Relaxed structures from a DFT study of interstitial H near the interface of SiO2 on Si0.75Ge0.25(110) strained to Si

They can include metastable forms and reference structures, such as a clean host or a free molecule. Learned potentials proposed many of the starting structures, and made any amorphous part.

A periodic cell (Ge24H7O73Si128, charge +1), relaxed in HSE06:
232
Lattice="10.8886 0 0 0 11.5491 0 -0.1192 0.8476 31.2664" pbc="T T T"
Si 1.522 0.323 0.623
Si 1.525 4.075 0.558
Si 7.975 6.083 0.635
Si 1.479 7.902 0.645
Si 7.947 2.172 0.654
Si 2.864 6.029 0.682
Si 2.744 9.879 0.719
Si 2.924 2.199 0.802
Si 6.694 4.141 0.846
Si 6.724 8.042 0.838
Si 8.082 9.95 0.795
Si 6.644 0.229 0.873
Si 0.01 0.305 2.498
Si 9.504 2.204 2.471
Si 0.021 4.122 2.459
Si 9.5 6.025 2.469
Ge 0.02 7.952 2.564
Si 9.546 9.928 2.613
Si 4.026 6.052 2.718
Si 3.996 9.909 2.707
Si 5.357 0.247 2.8
Si 4.065 2.181 2.811
Ge 5.408 4.132 2.817
Ge 5.4 7.997 2.792
Si 1.234 0.272 4.538
Si 8.159 2.196 4.47
Si 1.284 4.165 4.492
Si 8.203 6.047 4.495
Si 6.788 0.291 4.631
Si 2.665 6.052 4.607
Si 1.296 7.947 4.609
Ge 2.642 9.905 4.641
Ge 8.187 9.905 4.598
Ge 2.608 2.202 4.653
Si 6.86 4.134 4.664
Si 6.826 7.946 4.673
Si 10.844 0.246 6.504
Ge 9.462 2.172 6.483
Si 5.461 4.149 6.55
Ge -0.025 4.154 6.499
Si 4.074 6.047 6.505
Si 9.494 6.094 6.465
Si 10.856 7.985 6.546
Si 5.451 0.261 6.566
Ge 4.067 2.212 6.602
Si 5.426 7.975 6.566
Si 4.077 9.902 6.565
Si 9.506 9.892 6.581
Ge 8.11 6.067 8.417
Ge 1.333 0.27 8.469
Si 6.78 0.272 8.493
Si 2.688 2.226 8.545
Si 8.113 2.194 8.465
Si 1.322 4.11 8.492
Si 6.764 4.105 8.481
Ge 2.703 6.056 8.473
Si 1.324 8.005 8.473
Si 6.735 8.012 8.52
Si 2.728 9.878 8.497
Si 8.131 9.904 8.495
Si 9.469 2.191 10.392
Si -0.033 4.088 10.42
Ge 5.401 4.127 10.441
Si 4.064 6.09 10.427
Ge 9.528 6.069 10.394
Si -0.005 8.031 10.422
Si 9.485 9.909 10.417
Ge 5.387 11.823 10.446
Si 10.83 11.826 10.43
Si 3.99 2.209 10.485
Si 5.414 7.993 10.472
Si 4.022 9.868 10.463
Si 8.116 2.194 12.321
Ge 2.65 6.065 12.343
Si 1.321 11.813 12.345
Si 2.651 2.196 12.418
Si 1.29 4.106 12.371
Si 6.768 4.095 12.388
Ge 8.115 6.062 12.38
Si 1.293 8.03 12.386
Si 6.717 7.995 12.432
Si 2.681 9.914 12.397
Ge 8.129 9.913 12.397
Si 6.737 11.856 12.416
Ge 9.512 2.206 14.253
Si 5.4 4.064 14.287
Si -0.03 4.161 14.32
Ge 4.057 6.045 14.331
Si 9.516 6.086 14.303
Si -0.03 7.991 14.333
Si 5.368 11.852 14.339
Si 3.982 2.205 14.364
Si 5.355 8.041 14.36
Si 4.002 9.939 14.359
Si 9.473 9.866 14.377
Ge 0.019 11.78 14.351
Ge 7.981 6.117 16.12
Si 6.747 4.088 16.185
Si 8.048 9.883 16.249
Si 6.73 11.811 16.249
Ge 8.187 2.162 16.267
Si 1.301 4.178 16.267
Si 2.716 6.021 16.299
Ge 1.344 7.988 16.314
Si 1.386 11.849 16.33
Si 2.727 2.252 16.378
Si 6.584 8.052 16.355
Si 2.742 9.938 16.369
Si 9.646 1.989 18.191
Si 5.573 4.152 18.182
Si 4.045 5.952 18.227
Si 9.062 6.402 18.162
Si 10.767 7.934 18.22
Si 9.39 9.849 18.15
Si 0.014 11.598 18.218
Si 5.473 11.793 18.226
Si 4.2 2.23 18.278
Si 0.077 3.896 18.265
Si 5.237 7.946 18.39
Si 4.003 9.987 18.395
O 9.451 4.777 18.728
H 8.108 6.787 19.224
O 6.799 4.287 19.325
H 3.339 2.254 19.497
O 8.684 2.401 19.497
O 6.491 11.703 19.514
O 0.993 4.225 19.559
O 3.091 5.826 19.557
O 8.543 10.028 19.553
O 0.843 11.462 19.622
Si 8.298 3.938 19.75
O 6.035 7.67 19.821
O 3.151 10.273 19.782
Si 1.894 5.252 20.456
Si 0.305 7.88 20.52
Si 7.457 10.816 20.455
Si 1.788 10.59 20.609
O 0.99 6.479 20.972
O 1.146 9.166 21.011
H 9.852 7.935 21.121
O 8.681 4.438 21.193
O 6.64 9.706 21.29
Si 6.093 8.189 21.35
O 8.145 11.822 21.506
O 2.446 4.456 21.72
O 4.623 8.221 22.026
O 1.921 11.425 21.966
O 7.008 7.228 22.296
O 4.933 3.92 22.451
O 3.092 2.044 22.569
Si 3.358 3.624 22.73
Si 8.838 4.692 22.782
O 6.664 2.023 22.871
Si 7.725 0.815 22.971
O 9.254 6.244 23.004
Si 2.063 0.95 23.165
Si 6.123 3.428 23.443
O 9.968 3.72 23.367
O 7.387 4.434 23.455
Si 8.116 7.299 23.5
O 0.702 1.7 23.612
Si 4.44 8.345 23.633
O 8.406 8.892 23.678
O 9.036 1.285 23.752
O 7.001 11.186 23.767
O 3.199 9.286 23.994
Si 10.206 2.311 24.145
O 4.116 6.869 24.224
O 3.015 4 24.267
O 5.819 8.938 24.253
Si 7.216 9.742 24.419
O 2.658 11.767 24.478
O 5.469 3.337 24.931
O 0.79 10.057 24.881
O 7.847 6.828 25.04
H 0.356 9.213 24.996
Si 2.386 10.257 25.005
Si 4.019 3.787 25.53
O 10.117 2.57 25.741
Si 3.638 6.68 25.764
O 2.033 6.901 25.893
O 7.586 9.975 25.968
O 10.312 7.139 26.121
O 9.064 4.878 26.332
O 4.09 5.218 26.284
Si 8.827 6.473 26.289
H 6.593 0.726 26.484
O 3.436 2.656 26.509
O 2.911 10.021 26.519
O 4.392 7.836 26.585
Si 9.48 3.443 26.949
Si 0.818 7.033 26.95
Si 6.766 10.923 27.013
Si 4.096 9.253 27.309
O 5.345 10.239 27.265
O 8.163 2.8 27.645
O 8.153 7.045 27.635
O 1.453 1.325 27.769
Si 2.734 2.296 27.914
O 1.011 8.34 27.859
O 0.858 5.803 27.96
O 10.53 3.581 28.171
O 7.536 10.966 28.427
O 2.234 3.668 28.618
O 9.937 12.069 28.557
O 9.714 9.479 28.72
Si 0.834 4.452 28.813
O 3.786 1.511 28.857
O 7.425 4.958 28.929
O 3.852 8.839 28.856
Si 0.616 12.149 28.946
Si 7.491 3.363 29.012
Si 7.449 6.555 29
Si 0.388 9.215 29.049
O 5.968 2.86 29.11
O 5.938 7.132 29.091
O 1.165 10.634 29.111
Si 8.979 10.873 29.094
Si 4.828 2.091 29.942
Si 4.78 7.966 29.863
O 8.339 2.93 30.334
O 8.332 6.989 30.3
O 0.749 1.35 30.376
O 0.602 4.788 30.376
O 0.515 8.539 30.506
O 3.807 6.961 30.679
O 8.87 10.954 30.698
O 5.527 0.93 30.816
O 4.005 3.071 30.929
O 5.526 8.991 30.86
H 3.583 10.745 30.859
H 5.604 5.025 30.994

A periodic cell (Ge24H7O73Si128, net moment 1 μB), relaxed in HSE06:
232
Lattice="10.8886 0 0 0 11.5491 0 -0.1192 0.8476 31.2664" pbc="T T T"
Si 1.504 0.321 0.642
Si 1.513 4.093 0.56
Si 7.971 6.08 0.639
Si 7.938 2.166 0.654
Si 2.865 6.038 0.687
Si 1.471 7.902 0.663
Si 2.735 9.881 0.726
Si 2.905 2.204 0.793
Si 8.069 9.942 0.813
Si 6.631 0.224 0.866
Si 6.69 4.138 0.851
Si 6.716 8.035 0.855
Si 0.007 0.305 2.516
Si 9.502 2.204 2.468
Si 0.022 4.123 2.464
Si 9.499 6.024 2.471
Ge 0.018 7.952 2.577
Si 9.543 9.928 2.621
Si 4.031 6.049 2.719
Si 3.996 9.906 2.708
Si 5.352 0.249 2.795
Si 4.055 2.183 2.801
Ge 5.41 4.127 2.823
Ge 5.399 7.994 2.805
Si 1.241 0.27 4.547
Si 8.166 2.194 4.47
Si 1.289 4.163 4.493
Si 8.21 6.044 4.5
Si 6.792 0.291 4.622
Si 2.671 6.048 4.606
Si 1.303 7.943 4.614
Ge 2.649 9.903 4.645
Ge 8.191 9.905 4.605
Ge 2.616 2.201 4.653
Si 6.867 4.131 4.666
Si 6.834 7.944 4.678
Si 10.857 0.243 6.511
Ge 9.474 2.169 6.48
Ge -0.014 4.152 6.498
Si 4.089 6.043 6.501
Si 9.504 6.09 6.469
Si 5.466 0.258 6.562
Ge 4.084 2.209 6.594
Si 5.477 4.147 6.554
Si -0.02 7.981 6.551
Si 5.441 7.971 6.571
Si 4.093 9.898 6.564
Si 9.519 9.889 6.582
Ge 8.131 6.063 8.428
Ge 1.356 0.266 8.468
Si 6.8 0.266 8.487
Si 2.71 2.222 8.534
Si 8.13 2.191 8.463
Si 1.343 4.107 8.482
Si 6.782 4.103 8.486
Ge 2.726 6.051 8.468
Si 1.347 7.998 8.47
Si 6.756 8.008 8.522
Si 2.75 9.872 8.497
Si 8.153 9.898 8.496
Si 9.498 2.189 10.381
Si -0.002 4.084 10.41
Ge 5.426 4.125 10.449
Si 4.087 6.088 10.422
Ge 9.555 6.064 10.405
Si 0.028 8.023 10.421
Si 9.523 9.9 10.408
Si -0.03 11.822 10.427
Ge 5.414 11.814 10.44
Si 4.021 2.202 10.466
Si 5.442 7.986 10.475
Si 4.046 9.859 10.462
Si 8.148 2.191 12.306
Ge 2.682 6.066 12.34
Si 1.348 11.808 12.342
Si 2.688 2.185 12.392
Si 1.329 4.099 12.351
Si 6.803 4.093 12.392
Ge 8.156 6.053 12.403
Si 1.315 8.023 12.392
Si 6.758 7.991 12.429
Si 2.707 9.907 12.396
Ge 8.177 9.898 12.385
Si 6.792 11.834 12.392
Ge 9.537 2.215 14.236
Si 4.075 2.171 14.293
Si 0.029 4.146 14.302
Si 5.439 4.071 14.293
Ge 4.117 6.065 14.309
Si 9.556 6.059 14.334
Si -0.012 7.98 14.34
Ge 0.032 11.78 14.338
Si 5.437 11.825 14.309
Si 5.415 8.055 14.364
Si 4.034 9.935 14.355
Si 9.498 9.861 14.38
Ge 8.211 2.192 16.248
Si 1.468 4.089 16.164
Si 6.757 4.093 16.215
Si 2.751 6.012 16.243
Ge 8.051 6.08 16.178
Si 6.774 11.819 16.24
Si 2.821 2.175 16.264
Ge 1.352 7.96 16.321
Si 2.73 9.927 16.343
Si 8.093 9.894 16.269
Si 1.394 11.854 16.31
Si 6.651 8.038 16.36
Si 0.172 4.168 18.071
Si 4.173 2.196 18.212
Si 9.678 2.281 18.152
Si 5.511 4.125 18.193
Si 4.051 5.966 18.18
Si 10.755 7.984 18.211
Si 9.46 9.972 18.163
Si 0.011 11.811 18.22
Si 5.477 11.791 18.198
Si 8.996 6.479 18.28
Si 5.238 7.956 18.354
Si 3.994 9.995 18.357
H 7.984 7.369 18.904
O 9.029 5.189 19.316
H 3.25 2.202 19.385
O 8.652 2.568 19.413
O 6.552 4.189 19.479
O 0.992 4.377 19.485
O 3.128 5.908 19.536
O 6.463 11.698 19.51
O 8.597 10.131 19.564
O 0.868 11.616 19.612
O 3.124 10.302 19.735
O 5.946 7.679 19.833
Si 8.093 4.003 19.91
Si 1.914 5.337 20.417
Si 0.32 7.94 20.498
Si 7.462 10.853 20.451
Si 1.776 10.676 20.568
O 1.076 6.587 20.994
O 1.081 9.282 20.984
H 9.872 7.942 21.121
Si 6.061 8.214 21.343
O 6.685 9.7 21.276
O 8.291 4.055 21.484
O 8.083 11.891 21.519
O 2.474 4.498 21.664
O 4.601 8.302 22.041
O 1.959 11.473 21.95
O 6.931 7.222 22.306
O 3.073 2.106 22.596
O 4.931 3.969 22.556
Si 3.337 3.69 22.734
Si 8.712 4.586 22.93
Si 7.688 0.831 23.005
O 6.584 2.001 23
O 9.139 6.155 22.963
Si 2.062 0.983 23.162
O 9.954 3.734 23.48
Si 8.068 7.263 23.479
O 0.681 1.688 23.628
Si 6.064 3.407 23.582
Si 4.433 8.373 23.647
O 8.399 8.851 23.659
O 9.007 1.294 23.783
O 7.344 4.374 23.787
O 7.015 11.156 23.78
O 3.197 9.31 24.035
Si 10.194 2.296 24.187
O 4.098 6.892 24.226
O 2.929 4.07 24.263
O 5.818 8.93 24.286
Si 7.231 9.712 24.42
O 2.657 11.799 24.48
H 0.369 9.226 24.898
O 0.78 10.089 24.891
O 5.329 3.276 25.028
O 7.833 6.828 25.042
Si 2.376 10.296 25.016
Si 3.89 3.81 25.55
O 10.118 2.532 25.795
Si 3.594 6.706 25.756
O 1.99 6.947 25.866
O 7.613 9.941 25.97
O 10.284 7.151 26.138
O 9.068 4.878 26.345
O 4.005 5.242 26.302
Si 8.806 6.47 26.288
O 3.256 2.7 26.518
O 2.88 10.062 26.542
H 6.659 12.26 26.484
O 4.342 7.852 26.598
Si 0.797 7.039 26.947
Si 9.468 3.44 26.965
Si 6.782 10.897 26.997
O 5.334 10.254 27.205
Si 4.076 9.283 27.303
O 8.139 2.805 27.649
O 8.127 7.037 27.636
O 1.394 1.316 27.817
O 0.87 5.782 27.927
O 1.004 8.322 27.891
Si 2.662 2.299 27.952
O 10.49 3.596 28.211
O 7.503 10.904 28.44
O 9.889 12.041 28.576
O 2.184 3.649 28.713
O 9.694 9.444 28.736
O 3.763 1.517 28.843
Si 0.799 4.469 28.837
O 7.394 4.96 28.943
O 3.865 8.891 28.862
Si 7.468 3.365 29.013
Si 7.428 6.557 29.003
Si 0.561 12.131 28.984
O 5.946 2.858 29.105
O 5.922 7.146 29.094
Si 0.368 9.195 29.073
O 1.128 10.622 29.146
Si 8.946 10.831 29.107
Si 4.81 2.084 29.933
Si 4.771 7.99 29.863
O 8.319 2.927 30.332
O 8.316 6.99 30.3
O 0.685 1.331 30.414
O 0.561 4.852 30.389
O 0.498 8.522 30.532
O 3.786 6.985 30.666
O 8.849 10.919 30.71
O 5.518 0.924 30.803
O 3.995 3.061 30.928
O 5.521 8.996 30.876
H 3.565 10.75 30.858
H 5.594 5.027 31.003

A periodic cell (Ge24H7O73Si128, net moment 1 μB), relaxed in HSE06:
232
Lattice="10.8886 0 0 0 11.5491 0 -0.1192 0.8476 31.2664" pbc="T T T"
Si 1.508 4.104 0.562
Si 7.961 6.084 0.648
Si 1.494 0.327 0.651
Si 7.931 2.171 0.662
Si 2.86 6.047 0.693
Si 1.462 7.908 0.677
Si 2.725 9.887 0.736
Si 2.897 2.21 0.794
Si 8.061 9.944 0.823
Si 6.625 0.227 0.876
Si 6.68 4.142 0.86
Si 6.706 8.04 0.86
Si -0.001 0.31 2.526
Si 9.494 2.21 2.476
Si 0.015 4.128 2.468
Si 9.491 6.029 2.478
Ge 0.009 7.956 2.589
Si 9.536 9.932 2.63
Si 4.024 6.054 2.726
Si 3.987 9.912 2.718
Si 5.343 0.255 2.803
Si 4.045 2.188 2.805
Ge 5.4 4.131 2.833
Ge 5.39 8 2.812
Si 8.158 2.199 4.478
Si 1.281 4.168 4.498
Si 8.2 6.048 4.504
Si 1.232 0.275 4.556
Si 6.783 0.296 4.631
Si 2.664 6.052 4.614
Si 1.296 7.947 4.625
Ge 8.182 9.91 4.612
Ge 2.606 2.205 4.658
Si 6.858 4.135 4.676
Si 6.825 7.949 4.685
Ge 2.64 9.908 4.656
Si 10.847 0.247 6.519
Ge 9.464 2.173 6.489
Ge -0.023 4.156 6.503
Si 4.081 6.047 6.511
Si 9.495 6.095 6.47
Si 5.458 0.262 6.571
Ge 4.076 2.213 6.598
Si 5.47 4.15 6.566
Si 5.432 7.975 6.581
Si 10.86 7.985 6.559
Si 4.084 9.903 6.575
Si 9.51 9.893 6.588
Ge 8.121 6.067 8.425
Ge 1.346 0.269 8.476
Si 6.791 0.269 8.496
Si 2.7 2.225 8.536
Si 8.124 2.193 8.475
Si 1.335 4.11 8.486
Si 6.774 4.105 8.499
Ge 2.716 6.055 8.479
Si 1.338 8.002 8.48
Si 6.746 8.011 8.533
Si 2.74 9.876 8.509
Si 8.144 9.901 8.502
Si 9.49 2.19 10.395
Si -0.011 4.088 10.412
Si 4.077 6.091 10.434
Ge 9.548 6.067 10.395
Si 0.021 8.027 10.432
Si 9.514 9.903 10.413
Si -0.035 11.822 10.439
Ge 5.404 11.817 10.449
Si 4.01 2.205 10.465
Ge 5.414 4.127 10.462
Si 5.43 7.991 10.486
Si 4.035 9.863 10.476
Si 8.134 2.195 12.319
Si 2.678 2.188 12.389
Si 1.323 4.104 12.351
Si 6.785 4.096 12.41
Ge 2.678 6.071 12.358
Ge 8.136 6.056 12.378
Si 1.308 8.026 12.406
Si 6.744 7.994 12.441
Si 2.712 9.901 12.424
Ge 8.162 9.901 12.384
Si 1.348 11.805 12.354
Si 6.778 11.838 12.402
Ge 9.525 2.221 14.247
Si 4.066 2.172 14.284
Si 5.427 4.074 14.323
Si 0.013 4.155 14.293
Ge 4.101 6.071 14.341
Si 9.536 6.064 14.294
Si -0.028 7.982 14.348
Ge 0.019 11.782 14.341
Si 5.421 11.825 14.321
Si 5.437 8.037 14.408
Si 4.036 9.918 14.394
Si 9.488 9.867 14.369
Si 1.468 4.093 16.143
Si 2.791 2.17 16.234
Ge 8.081 6.053 16.177
Ge 8.206 2.198 16.266
Si 6.739 4.092 16.255
Si 2.719 6.039 16.274
Si 8.085 9.919 16.253
Si 6.757 11.833 16.253
Si 1.376 11.854 16.312
Ge 1.272 7.971 16.372
Si 6.707 8.024 16.408
Si 2.704 9.915 16.375
Si 9.521 5.848 18.023
Si 0.22 4.153 18.07
Si 4.109 2.181 18.186
Si 9.677 2.315 18.175
Si 5.444 4.1 18.224
Si 4.035 5.986 18.21
Si 9.414 10.067 18.155
Si 0.014 11.846 18.237
Si 5.445 11.802 18.204
Si 10.492 7.974 18.317
Si 5.285 7.945 18.372
Si 4.003 9.976 18.371
H 8.932 7.855 18.676
O 8.614 5.419 19.327
H 3.181 2.174 19.355
O 8.646 2.692 19.403
O 1.058 4.33 19.488
O 8.558 10.258 19.547
O 6.393 4.052 19.577
O 3.105 5.981 19.566
O 0.888 11.613 19.608
O 6.388 11.753 19.553
O 6.08 7.68 19.809
O 3.147 10.293 19.755
Si 7.966 4.066 19.933
Si 1.903 5.349 20.428
Si 7.417 10.916 20.468
Si 0.219 7.936 20.573
Si 1.783 10.659 20.564
O 1.086 9.255 20.931
O 0.989 6.559 20.976
Si 6.123 8.211 21.329
O 6.692 9.721 21.28
H 9.871 8.004 21.364
O 8.256 4.103 21.494
O 8.044 11.944 21.539
O 2.482 4.545 21.691
O 4.65 8.258 22.015
O 1.946 11.452 21.953
O 6.993 7.231 22.299
O 3.037 2.117 22.572
O 4.92 3.969 22.589
Si 3.324 3.696 22.746
Si 8.7 4.588 22.947
Si 7.668 0.838 23.043
O 9.168 6.144 23.014
O 6.569 2.007 23.063
Si 2.051 0.978 23.152
O 9.933 3.703 23.466
Si 8.101 7.271 23.497
O 0.666 1.666 23.634
Si 6.052 3.422 23.622
Si 4.461 8.354 23.62
O 8.429 8.86 23.679
O 8.995 1.27 23.826
O 7.338 4.385 23.815
O 6.999 11.143 23.789
O 3.24 9.319 23.993
Si 10.185 2.281 24.198
O 4.095 6.887 24.218
O 2.91 4.053 24.279
O 5.844 8.898 24.274
Si 7.241 9.703 24.429
O 2.667 11.798 24.464
H 0.404 9.195 24.85
O 0.806 10.062 24.835
Si 2.398 10.285 24.98
O 5.319 3.299 25.067
O 7.834 6.845 25.058
Si 3.868 3.817 25.571
O 10.123 2.542 25.803
Si 3.589 6.72 25.751
O 1.989 6.986 25.861
O 7.611 9.936 25.982
O 10.285 7.157 26.151
O 3.972 5.254 26.312
Si 8.807 6.477 26.301
O 9.066 4.885 26.351
H 6.678 0.718 26.488
O 3.24 2.704 26.538
O 2.88 10.046 26.513
O 4.358 7.856 26.588
Si 9.467 3.448 26.973
Si 0.802 7.049 26.952
Si 6.781 10.901 27
O 5.324 10.275 27.193
Si 4.079 9.286 27.29
O 8.139 2.811 27.656
O 8.128 7.039 27.65
O 1.382 1.317 27.832
O 0.896 5.777 27.913
O 1.001 8.32 27.912
Si 2.652 2.297 27.971
O 10.487 3.609 28.22
O 7.492 10.899 28.449
O 9.877 12.04 28.583
O 2.178 3.643 28.74
O 9.686 9.444 28.745
Si 0.801 4.479 28.842
O 3.756 1.512 28.857
O 3.867 8.898 28.851
Si 7.462 3.367 29.019
O 7.38 4.962 28.95
Si 7.422 6.558 29.013
Si 0.547 12.131 28.997
O 5.943 2.853 29.109
O 5.917 7.151 29.1
Si 0.358 9.196 29.087
Si 8.935 10.829 29.116
O 1.117 10.624 29.159
Si 4.806 2.082 29.941
Si 4.765 8 29.862
O 8.313 2.932 30.34
O 8.309 6.99 30.31
O 0.667 1.331 30.427
O 0.558 4.877 30.389
O 0.485 8.527 30.548
O 3.775 7.001 30.666
O 8.839 10.92 30.718
O 5.513 0.924 30.813
O 3.994 3.062 30.937
O 5.514 9.004 30.878
H 3.555 10.753 30.868
H 5.584 5.033 31.013

A periodic cell (Ge24H7O73Si128, charge -1), relaxed in HSE06:
232
Lattice="10.8886 0 0 0 11.5491 0 -0.1192 0.8476 31.2664" pbc="T T T"
Si 1.518 4.107 0.525
Si 1.506 0.325 0.625
Si 7.947 2.167 0.628
Si 7.979 6.08 0.607
Si 2.874 6.047 0.669
Si 1.474 7.908 0.658
Si 2.74 9.887 0.71
Si 6.638 0.226 0.849
Si 2.909 2.211 0.758
Si 6.697 4.139 0.829
Si 6.725 8.035 0.831
Si 8.075 9.943 0.803
Si 9.508 2.209 2.446
Si 0.032 4.126 2.437
Si 9.507 6.027 2.442
Si 0.016 0.31 2.502
Ge 0.025 7.955 2.568
Si 9.552 9.932 2.607
Si 4.041 6.051 2.7
Si 4.005 9.911 2.689
Si 5.358 0.257 2.776
Si 4.056 2.189 2.771
Ge 5.419 4.128 2.804
Ge 5.409 7.997 2.783
Si 1.251 0.274 4.531
Si 8.177 2.198 4.452
Si 1.298 4.166 4.471
Si 8.219 6.046 4.473
Si 6.799 0.297 4.606
Ge 2.627 2.205 4.631
Si 6.875 4.134 4.649
Si 2.683 6.05 4.589
Si 1.315 7.946 4.601
Ge 2.661 9.906 4.629
Ge 8.199 9.91 4.588
Si 6.843 7.946 4.657
Si 9.514 6.093 6.444
Si -0.02 0.246 6.495
Ge 9.483 2.171 6.464
Si 5.491 4.149 6.543
Ge -0.003 4.154 6.479
Si 4.099 6.045 6.487
Si -0.009 7.983 6.534
Si 4.105 9.901 6.55
Si 5.479 0.261 6.551
Ge 4.096 2.212 6.573
Si 5.454 7.972 6.554
Si 9.529 9.892 6.563
Ge 8.147 6.065 8.405
Ge 1.365 0.268 8.453
Si 6.813 0.268 8.48
Si 2.721 2.224 8.511
Si 8.146 2.191 8.453
Si 1.354 4.109 8.464
Si 6.796 4.104 8.478
Ge 2.737 6.054 8.456
Si 1.356 8.001 8.455
Si 6.769 8.009 8.505
Si 2.761 9.875 8.482
Si 8.167 9.9 8.479
Si 4.033 2.203 10.44
Si 9.514 2.188 10.374
Si 0.015 4.086 10.397
Ge 5.439 4.126 10.443
Si 4.099 6.087 10.411
Ge 9.573 6.067 10.38
Si 0.049 8.026 10.412
Si 4.057 9.863 10.448
Si 9.536 9.899 10.392
Si -0.011 11.82 10.42
Ge 5.429 11.815 10.439
Si 5.449 7.988 10.454
Si 8.156 2.192 12.298
Si 1.353 4.107 12.337
Ge 2.71 6.074 12.34
Si 1.376 11.801 12.335
Si 2.708 2.188 12.368
Si 6.81 4.095 12.395
Ge 8.158 6.058 12.362
Si 1.331 8.024 12.388
Si 6.761 7.99 12.406
Si 2.741 9.897 12.397
Ge 8.183 9.893 12.364
Si 6.8 11.835 12.402
Ge 9.561 2.223 14.215
Si 4.095 2.176 14.27
Si 5.462 4.08 14.319
Si 0.021 4.176 14.268
Ge 4.115 6.06 14.338
Si 9.573 6.102 14.265
Si 9.531 9.823 14.33
Ge 0.025 11.763 14.309
Si 5.454 11.819 14.339
Si 0.07 7.976 14.371
Si 5.45 8.029 14.366
Si 4.059 9.915 14.374
Si 1.45 4.142 16.134
Si 2.724 2.181 16.155
Ge 8.253 2.207 16.237
Si 6.799 4.112 16.248
Si 2.687 6.112 16.234
Ge 8.147 6.089 16.172
Si 8.147 9.889 16.227
Si 2.672 9.815 16.302
Si 1.406 11.798 16.258
Si 6.832 11.828 16.264
Si 6.725 8.027 16.358
Ge 1.122 7.955 16.559
Si 4.05 2.185 18.067
Si 0.191 4.215 18.08
Si 9.457 5.902 18.137
Si 4.051 5.972 18.144
Si 5.412 11.841 18.147
Si 9.716 2.276 18.153
Si 5.43 4.053 18.174
Si 9.372 10.036 18.215
Si 0.055 11.773 18.189
Si 5.273 7.95 18.306
Si 4.022 9.991 18.253
O 8.399 5.215 19.208
Si 9.758 7.951 19.172
H 3.16 2.176 19.265
O 8.635 2.534 19.383
O 8.362 10.645 19.369
O 1.065 4.354 19.485
O 3.163 5.949 19.534
O 6.29 3.804 19.577
O 0.932 11.597 19.574
O 6.111 11.866 19.648
O 3.265 10.402 19.681
O 6.005 7.699 19.781
Si 7.872 3.87 19.892
H 8.477 7.912 19.951
Si 1.967 5.334 20.405
Si 7.261 11.059 20.434
Si 1.893 10.678 20.493
O 1.329 9.216 20.817
Si 0.334 7.955 20.967
O 1.127 6.54 21.054
O 6.694 9.757 21.222
Si 6.098 8.257 21.279
O 8.201 3.979 21.457
O 7.917 12.035 21.539
O 2.542 4.474 21.637
O 1.989 11.452 21.913
O 4.639 8.317 22.003
O 6.949 7.26 22.26
H 10.557 8.136 22.27
O 3.098 2.09 22.599
O 4.953 3.97 22.614
Si 3.359 3.674 22.733
Si 8.683 4.545 22.867
O 9.12 6.113 22.88
Si 7.641 0.843 23.075
Si 2.071 0.964 23.122
O 6.522 1.979 23.214
O 9.94 3.7 23.407
Si 8.087 7.247 23.421
O 0.679 1.665 23.576
Si 4.467 8.362 23.604
O 8.434 8.829 23.647
Si 6.058 3.438 23.673
O 9.007 1.266 23.798
O 7.364 4.375 23.805
O 7.033 11.114 23.81
O 3.242 9.312 24.006
Si 10.2 2.282 24.145
O 4.098 6.889 24.196
O 2.914 4.06 24.256
O 5.848 8.885 24.278
Si 7.26 9.664 24.422
O 2.641 11.788 24.458
H 0.446 9.147 24.653
O 0.798 10.015 24.846
O 7.85 6.808 24.988
Si 2.387 10.278 24.976
O 5.329 3.387 25.123
Si 3.845 3.849 25.569
Si 3.565 6.744 25.722
O 10.147 2.55 25.755
O 1.968 7.027 25.808
O 7.629 9.879 25.981
O 10.273 7.156 26.125
O 9.073 4.878 26.32
O 3.903 5.283 26.319
Si 8.8 6.466 26.251
H 6.728 12.234 26.445
O 3.225 2.714 26.517
O 2.872 10.07 26.515
O 4.338 7.871 26.567
Si 9.484 3.442 26.931
Si 0.793 7.056 26.913
Si 6.802 10.873 26.973
O 5.33 10.279 27.162
Si 4.077 9.301 27.272
O 8.159 2.8 27.619
O 8.104 7.027 27.594
O 1.386 1.31 27.813
O 0.917 5.765 27.851
O 0.998 8.306 27.899
Si 2.653 2.293 27.951
O 10.499 3.608 28.183
O 7.495 10.883 28.432
O 9.881 12.028 28.554
O 2.183 3.635 28.728
O 9.687 9.432 28.731
O 3.764 1.507 28.827
Si 0.811 4.484 28.804
O 3.878 8.911 28.834
O 7.381 4.952 28.908
Si 7.476 3.357 28.98
Si 7.418 6.549 28.968
Si 0.55 12.122 28.975
O 5.959 2.835 29.07
O 5.915 7.144 29.065
Si 0.36 9.187 29.071
O 1.119 10.615 29.137
Si 8.94 10.82 29.095
Si 4.775 8.002 29.835
Si 4.819 2.075 29.909
O 8.327 2.93 30.303
O 0.567 4.897 30.348
O 8.312 6.982 30.262
O 0.667 1.323 30.404
O 0.49 8.523 30.533
O 3.785 7.004 30.639
O 8.852 10.923 30.695
O 5.526 0.919 30.784
O 5.536 9.001 30.846
H 3.563 10.75 30.836
O 4.01 3.06 30.902
H 5.601 5.028 30.98
